Calculated properties

1. ScGe2SbSe5 (space group #156): LDA+SOC calculated Eg 0.4 eV
2. alpha-lithium nitride, +2% biaxial strain parallel to (0001): PBE (remark: doubtful) lowest zone-center optical phonon frequency (negative if imaginary) 32.65 1/cm, average electronic part of the relative permittivity 5.904, directionally averaged long-wavelength refractive index 2.430; vs experiment: unstrained Li3N (P6/mmm): refractive index 2.12 (at 589 nm)